When the reaction HCOOH* → COOH* + H* on Rh(211) precovered with 1.7 (EtCp) per nm² (1.78 nm² cell) is calculated with optB88-vdW//rev-vdW-DF2 (remark: not checked against measurements), the surface reaction energy ΔE, each adsorbate in its own cell is -0.60 eV. We ran rev-vdW-DF2//r²SCAN+rVV10 on the ligand transfer Cl* + CF3COOH → CF3COO* + HCl, which hands CF3COO to a top Hf atom (originally bonded to 4 O and 3 Cl) on chlorinated m-HfO2(-111) with 9.2 Cl/nm² (1.31 nm² cell) (remark: not checked against measurements; a far lower form of the product probably exists; includes the strain of a crowded layer) and found that its ΔE_rxn (separated reactants → adsorbed products, before desorption) is -0.09 eV. We ran optB88-vdW//rev-vdW-DF2 on the Si3H8* + Cl* → SiH3SiH2SiH2* + HCl* step on the (111) surface of NiSi, Ni/Si-terminated and precovered with 6.9 Cl per nm² (1.16 nm² cell) (remark: not checked against measurements; an adsorbed state may be short-lived; the layer rearranges into a higher form than its reference, and a lower one may exist) and found that its surface reaction energy ΔE, each adsorbate in its own cell is 0.32 eV. When the reaction Ni(tmeda)Cl* + Al(C2H5)3Cl* → Ni(tmeda)(C2H5)Cl* + Al(C2H5)2Cl* on Al-terminated Ni2Al3(10-11) (tmeda: tetramethylethylenediamine) is calculated with RPBE//rev-vdW-DF2 (remark: this method puts whole depositions too far uphill; a bond is so stretched that an adsorbate may be little more than its pieces; a pose with a barely broken bond is lower), the surface reaction energy ΔE, each adsorbate in its own cell is 0.71 eV. When Mo(acac)2* + O* → Mo(CH3C(O)CHC(CH2)O)(acac)* + OH* on Mo(111) (acac: acetylacetonate) is calculated with r²SCAN+rVV10//rev-vdW-DF2 (remark: this method puts whole depositions too far uphill), the surface reaction energy ΔE, each adsorbate in its own cell is 0.23 eV. When the reaction Zn-O + CH3OH → Zn-OCH3 + H-O of one molecule with one Zn-O bond in a-InGaZnO4 (mean over 3 typical bonds) is calculated with rev-vdW-DF2 on r²SCAN+rVV10 geometries (remark: the same calculation in r2SCAN+rVV10 missed its lab check on reaction energies; a learned potential made the glass; the search is unsure in glasses with a metal; many such bonds gave no path; at some sites the attacked bond doesn't fully break; at some sites it includes a lasting rearrangement of the glass), the reaction energy relative to the gas-phase molecule and the pristine glass (negative = exothermic) is 2.64 eV. We ran r²SCAN+rVV10//rev-vdW-DF2 on SiH4* → SiH3* + H* on F-precovered, Si-terminated tetragonal WSi2(112) (16.9 F/nm²) (1.24 nm² cell) (remark: not checked against measurements; the surface itself rearranges; the layer rearranges into a lower form than its reference; the layer rearranges into a higher form than its reference, and a lower one may exist; the layer has a lower arrangement that the search missed; may include a further rebuilding of the surface) and found that its surface reaction energy ΔE, each adsorbate in its own cell is 0.03 eV. When the reaction SiH4* → SiH3* + H* on Ru/Si-terminated CsCl-type RuSi(110) with 3.1 PF3 per nm² preadsorbed (0.97 nm² cell) is calculated with rev-vdW-DF2 (remark: not checked against measurements), the surface reaction energy ΔE, each adsorbate in its own cell is -0.17 eV. When the reaction Si3H8* + Br* → SiH3SiH2SiH2* + HBr* on Si-terminated TaSi2(10-12) precovered with 7.9 Br per nm² (1.53 nm² cell) is calculated with rev-vdW-DF2 (remark: not checked against measurements; the surface itself rearranges; an adsorbed state may be short-lived; it may split as it lands; the layer rearranges into a higher form than its reference, and a lower one may exist; the layer has a lower arrangement that the search missed; may include a further rebuilding of the surface), the surface reaction energy ΔE, each adsorbate in its own cell is 0.01 eV. When the reaction OMe* + H* → MeOH (ligand's removal by adsorbed hydrogen; following MeOH → OMe* + H*) on pristine Pt(111) surface (1.07 nm² cell) is calculated with RPBE//r²SCAN+rVV10 (remark: not checked against measurements; its electronic state is in doubt), the ΔE_rxn (separated products) is -0.79 eV, the surface reaction energy excluding product desorption is -0.68 eV and the product desorption energy is -0.11 eV. We ran r²SCAN+rVV10 on the etch step O3(g) → O (on 1 S) + O2 (near the surface, with no covalent bond to it) (O3 breaking its O-O bond) on monolayer WS2 (1.39 nm² cell) (remark: not checked against measurements; its electronic state is in doubt) and found that its reaction energy relative to the separated reactants is -2.34 eV. When the bond-breaking step HCOOH* → COOH* + hydrogen adatom on ruthenium (0001) with a preadsorbed PF3 density of 2.9 nm⁻² (1.02 nm² cell) is calculated with rev-vdW-DF2 (remark: not checked against measurements), the surface reaction energy ΔE, each adsorbate in its own cell is -0.62 eV. We ran rev-vdW-DF2 on the reaction of adsorbed NH2 with adsorbed oxygen to form adsorbed NH and adsorbed OH on Si/Ti-terminated C54-TiSi2(131), with cell axes ordered a < b < c (remark: not checked against measurements) and found that its surface reaction energy ΔE, each adsorbate in its own cell is 0.23 eV. We ran r²SCAN+rVV10//rev-vdW-DF2 on the bond-breaking step that turns adsorbed SiH2 into adsorbed SiH plus hydrogen adatom on Si/Ti-terminated Ti5Si3(0001) (remark: not checked against measurements; run without spin, with rev-vdW-DF2's change with spin added; the program warned about an electronic state) and found that its surface reaction energy ΔE, each adsorbate in its own cell is -0.90 eV. When the etch step HBr(g) → Br (on 1 Y) + H (on 1 O) (HBr splitting its H-Br bond, starting over Y and O) on hydroxylated bixbyite Y2O3(111), with 3.1 bridging OH per nm² (1.94 nm² cell) is calculated with ωB97M-V//r²SCAN+rVV10 (remark: not checked against measurements), the reaction energy relative to the separated reactants is -2.44 eV. When the reaction Si2H6* + Br* → SiH3SiH2* + HBr* on Mo/Si-terminated tetragonal MoSi2(110) is calculated with r²SCAN+rVV10//rev-vdW-DF2 (remark: not checked against measurements; an adsorbate has partly split), the surface reaction energy ΔE, each adsorbate in its own cell is 0.93 eV. When the etch step (*Si)2(*SiH)SiH + F2(g) → (*Si)2SiHF + *SiHF (F2 breaking the Si-Si dimer bond; biaxially strained by +2%) on Si(100)-(2×1):H with one H per dimer atom (1.23 nm² cell) is calculated with RPBE//r²SCAN+rVV10 (remark: not checked against measurements), the product energy relative to the separated reactants is -7.03 eV and the net energy change from non-interacting reactants to product at the preferred site among those tested is -7.07 eV. When the reaction Si-O + HCl → Si-Cl + H-O of one molecule with one Si-O bond in amorphous La2Si2O7 (at one 1.6 Å bond picked for a low transition state, with the attacked Si bonded to 4 O, and the leaving O to 1 Si and 2 La at angles of 95° and 116° to the bond) is calculated with PBE0-D3(BJ) on r²SCAN+rVV10 geometries (remark: the same calculation in r2SCAN+rVV10 missed its lab check on reaction energies; a learned potential made the glass; other bonds change too; the search is unsure in glasses with a metal; the molecule falls apart with no barrier; the attacked bond doesn't fully break), the reaction energy relative to the gas-phase molecule and the pristine glass (negative = exothermic) is 0.23 eV. When the etch step *RuCl + *Cl → RuCl2(g) (the Ru is an adatom, and takes Cl from the terrace) on RuAl(110) with 6.0 Cl per nm² on its terrace (1.00 nm² cell) is calculated with r²SCAN+rVV10 (remark: not checked against measurements; r2SCAN+rVV10's magnetism here may be an artefact), the reaction energy excluding product desorption is 0.20 eV. When the reaction Al(iPr-amd)(CH3)* → Al(CH3)* + iPr-amd* on Co(0001) (iPr-amd: N,N'-diisopropylacetamidinate) is calculated with rev-vdW-DF2 (remark: this method puts whole depositions too far uphill), the surface reaction energy ΔE, each adsorbate in its own cell is 0.19 eV. When the reaction S-S + CH3OH → S-OCH3 + H-S of one molecule with one S-S bond in a-GeS2 (at one 2.06 Å bond picked as typical, with the attacked S bonded to 1 S and 1 Ge, and the leaving S to 2 S at an angle of 107° to the bond) is calculated with rev-vdW-DF2 on r²SCAN+rVV10 geometries (remark: the same calculation in r2SCAN+rVV10 missed its lab check on reaction energies; a learned potential made the glass), the reaction energy relative to the gas-phase molecule and the pristine glass (negative = exothermic) is 0.63 eV. When the etch step *GaF + HCl(g) → *GaF-Cl + H (on 1 N), where Cl is shared with Ga (HCl splitting its H-Cl bond) on GaN(0001) with 3 F per 4 outermost Ga atoms (at a site where one Ga atom starts bonded to F at 1.77, N at 1.95, N at 1.97, N at 1.97 Å, 1.05 nm² cell) is calculated with ωB97M-V//r²SCAN+rVV10 (remark: not checked against measurements; other bonds change too; the polar slab has an unscreened field), the reaction energy relative to the separated reactants is -0.98 eV. When the bond-breaking step that turns adsorbed HfHF into adsorbed HfH plus fluorine adatom on Hf/N-terminated HfN(100) is calculated with RPBE//rev-vdW-DF2 (remark: this method puts whole depositions too far uphill), the surface reaction energy ΔE, each adsorbate in its own cell is 0.69 eV. We ran optB88-vdW//rev-vdW-DF2 on Al(CH3)I* → Al(CH3)* + I* over the clean Al-terminated D023-ZrAl3(110) surface (remark: this method puts whole depositions too far uphill) and found that its surface reaction energy ΔE, each adsorbate in its own cell is -0.16 eV. When the ligand transfer F* + SiF3Cl → Cl* + SiF4, which hands Cl to a top Zn atom (originally bonded to 4 F and 1 O) on fluorinated ZnO(10-10) in the wurtzite structure, 11.9×10¹⁴ F/cm² (1.34 nm² cell) is calculated with RPBE//r²SCAN+rVV10 (remark: not checked against measurements; other bonds change too; the surface is metastable, as it has a lower form), the ΔE_rxn (separated reactants → adsorbed products, before desorption) is 0.58 eV. When the etch step ClF3(g) → ClF2 (on 3 Ag) + F (on 3 Ag) (ClF3 breaking its Cl-F bond) on bare Ag(111) (1.15 nm² cell) is calculated with RPBE//r²SCAN+rVV10 (remark: not checked against measurements), the reaction energy relative to the separated reactants is -3.22 eV. When the reaction O-H* + Si2Cl6 → O-Si(SiCl3)Cl2* + HCl (first ligand exchange; SiCl3 = trichlorosilyl) on hydroxylated m-ZrO2(-111) with 2.3 terminal OH, 2.3 bridging OH and 2.3 H2O per nm² (1.33 nm² cell) is calculated with rev-vdW-DF2//r²SCAN+rVV10 (remark: not checked against measurements; other bonds change too), the overall reaction energy ΔE (isolated reactants → isolated products) is -0.63 eV, the energy of the adsorbed products relative to the separated reactants, prior to desorption is -1.13 eV and the gaseous product desorption energy is 0.50 eV. We ran RPBE//rev-vdW-DF2 on the reaction O3* → O2* + O* on Ir(111) precovered with 1.9 acac per nm² (1.61 nm² cell, acac: acetylacetonate) (remark: not checked against measurements; an adsorbed state may be short-lived; it may split as it lands) and found that its surface reaction energy ΔE, each adsorbate in its own cell is -2.14 eV. We ran rev-vdW-DF2 on MoO2* dissociation to MoO* + O* over Si-precovered, Si-terminated Mo3Si(110) (14.8 adatoms/nm²) (1.35 nm² cell) (remark: this method puts whole depositions too far uphill; the surface itself rearranges; a ligand has nearly left the adsorbed molecule; an adsorbed state may be short-lived; the layer has a lower arrangement that the search missed) and found that its surface reaction energy ΔE, each adsorbate in its own cell is -1.09 eV. When the formation of surface-bound Mo(N(CH3)2)3 and N(CH3)2 fragments from adsorbed Mo(N(CH3)2)4 on the (110) face of Mo5Si3 terminated by Si atoms is calculated with r²SCAN+rVV10//rev-vdW-DF2 (remark: this method puts whole depositions too far uphill), the surface reaction energy ΔE, each adsorbate in its own cell is -1.60 eV. When the reaction Co(CH3C(O)CC(CH3)O)(acac)2* → Co(acac)2* + CH3C(O)CC(CH3)O* on Co/Si-terminated CoSi2(110) (acac: acetylacetonate) is calculated with r²SCAN+rVV10//rev-vdW-DF2 (remark: this method puts whole depositions too far uphill; the surface itself rearranges), the surface reaction energy ΔE, each adsorbate in its own cell is -0.52 eV. When the etch step I(g) → I (on its neighbour Ge), with the surface's Ge-Ge parted (the first reaction of I• near the Ge-Ge back bond of (*Ge)GeI3; once the site has reacted with 2 HI) on Ge(111) with a full layer of H, one on each top Ge atom (1.25 nm² cell) is calculated with r²SCAN+rVV10 (remark: not checked against measurements; its electronic state is in doubt; without the halogen atom's spin-orbit coupling), the reaction energy relative to the separated reactants is -1.21 eV.